According to r2SCAN+rVV10, AgSnCl3 in R3c has an energy of formation of -0.96 eV/atom.
At the r2SCAN+rVV10 level, cubic double perovskite Sr2AlTaO6 shows an energy of formation of -3.44 eV/atom.
At the DFT-r2SCAN level, Ba2HfPoO6 in R-3 shows an energy of formation of -2.78 eV/atom.
At the r2SCAN+rVV10 level, Tl4Ta2Se11 in P-1 shows an energy of formation of -0.56 eV/atom.
According to DFT-r2SCAN, SrTiN2 in P4/nmm has an energy of formation of -1.61 eV/atom.
According to DFT-r2SCAN, filled skutterudite CeFe4P12 has an energy of formation of -0.60 eV/atom.
At the r2SCAN+rVV10 level, LaRh2Ge2 in I4/mmm shows an energy of formation of -0.97 eV/atom.
According to DFT-r2SCAN, Zr3ReOs2Sn3 in P-62m has an energy of formation of -0.37 eV/atom.